Calculated properties

InGeTe$_3$ (space group R$\bar{3}$, #148), carriers: electrons | HSE06 with spin-orbit coupling where it matters, at 300 K | electron density-of-states effective mass (HSE06) 0.16 m₀
SrAu$_2$SiSe$_4$ (space group C222$_1$, #20), carriers: electrons | HSE06 with spin-orbit coupling where it matters, at 300 K | electron density-of-states effective mass (HSE06) 0.30 m₀
CdSb2F8 (space group C2/m) | HSE06 with spin-orbit coupling where it matters, at 300 K | electron density-of-states effective mass (HSE06) 3.00 m₀
ordered Ga$_{0.5}$Al$_{0.5}$Sb (space group P$\bar{4}$m2, #115) | HSE06 with spin-orbit coupling where it matters, at 300 K | electron density-of-states effective mass (HSE06) 0.24 m₀
Al6Ge5 (space group R-3c) | HSE06 with spin-orbit coupling where it matters, at 300 K | electron density-of-states effective mass (HSE06) 1.35 m₀
Si$_2$BP (space group R3m, #160) | HSE06 with spin-orbit coupling where it matters, at 300 K | electron density-of-states effective mass (HSE06) 1.09 m₀
InGeSe (space group R$\bar{3}$m, #166), carriers: electrons | HSE06 with spin-orbit coupling where it matters, at 300 K | electron density-of-states effective mass (HSE06) 0.08 m₀
ThZnAsN (space group P4/nmm) | HSE06 with spin-orbit coupling where it matters, at 300 K | electron density-of-states effective mass (HSE06) 0.29 m₀
BaAu$_2$SnS$_4$ (space group C222$_1$, #20) | HSE06 with spin-orbit coupling where it matters, at 300 K | electron density-of-states effective mass (HSE06) 0.40 m₀
chalcopyrite CdSnP$_2$ | HSE06 with spin-orbit coupling where it matters, at 300 K | electron density-of-states effective mass (HSE06) 0.09 m₀
BiAl2S4 (space group P4/nnc) | HSE06 with spin-orbit coupling where it matters, at 300 K | electron density-of-states effective mass (HSE06) 3.79 m₀
stannite-type Ag$_2$ZnSnS$_4$ | HSE06 with spin-orbit coupling where it matters, at 300 K | electron density-of-states effective mass (HSE06) 0.19 m₀